Calculated properties

Formula  Case  Functional  Remark  Singlet–triplet electronic energy gap (E_S − E_T) [eV]
gaseous Ru(C6H6)  name: (benzene)ruthenium  r2SCAN-D4//ωB97X-D3(BJ)  the singlet is spin-contaminated, so the true gap is probably about twice this  0.35
gaseous TiCp⁻  triplet, anion of: (cyclopentadienyl)titanium  B2GP-PLYP-D3(BJ)//ωB97X-D3(BJ)  the singlet is spin-contaminated, so the true gap is probably about twice this; a ground state's spin is unsure  0.46